Relaxed structures from a DFT study of the aqueous cleavage of the Ge-H bond of GeH(SiH3)2-H (a cluster model of SiGe) by HF2⁻ with NH4⁺; 3 further explicit waters, its parts already together

They can include metastable forms and fragments. Learned potentials proposed many of the starting structures.

The reactants' complex (2 F, 1 Ge, 19 H, 1 N, 3 O and 2 Si atoms, singlet), relaxed in B3LYP-D4 in a continuum of water:
28
pbc="F F F"
Si -1.295 -2.204 -1.504
Ge -0.253 -0.086 -1.884
Si -1.868 1.618 -2.33
H 0.596 0.316 -0.666
F 3.5 0.525 0.301
F 2.05 1.421 1.856
N 0.64 -0.935 2.082
O -0.273 2.533 1.131
O 2.46 -2.018 0.124
O -1.859 0.336 1.598
H -2.263 -2.112 -0.38
H -2.033 -2.631 -2.722
H -0.287 -3.246 -1.174
H 0.702 -0.211 -3.093
H -2.853 1.694 -1.219
H -2.604 1.311 -3.586
H -1.219 2.947 -2.478
H 1.1 -1.491 1.333
H 1.185 -0.052 2.184
H 2.841 0.962 1.009
H 0.645 -1.462 2.961
H -0.337 -0.675 1.827
H -0.435 3.278 1.728
H 0.614 2.181 1.393
H 2.891 -1.137 0.079
H 2.133 -2.182 -0.773
H -1.38 1.176 1.386
H -2.399 0.145 0.817

The products' complex (2 F, 1 Ge, 19 H, 1 N, 3 O and 2 Si atoms, singlet), relaxed in B3LYP-D4 in a continuum of water:
28
pbc="F F F"
Si -2.705 0.223 -1.56
Ge -0.796 0.491 -0.153
Si 1.406 0.22 -1.04
H -0.36 1.689 -3.617
F -0.768 -1.682 -0.049
F -0.766 2.444 -0.109
N 0.682 -2.015 2.184
O -0.617 -3.188 -2.223
O 0.982 2.943 1.852
O 1.852 0.489 2.777
H -3.753 -0.555 -0.848
H -3.275 1.534 -1.965
H -2.31 -0.525 -2.782
H -1.012 0.415 1.366
H 2.21 -0.677 -0.172
H 1.311 -0.399 -2.387
H 2.111 1.522 -1.166
H -0.974 -2.636 -2.935
H 1.433 -2.702 2.061
H 0.099 -2.304 2.977
H 0.095 -1.969 1.311
H 1.098 -1.073 2.382
H -0.41 2.28 -3.14
H -0.675 -2.617 -1.418
H 0.535 3.424 2.564
H 0.305 2.848 1.14
H 1.512 1.348 2.422
H 2.789 0.472 2.528
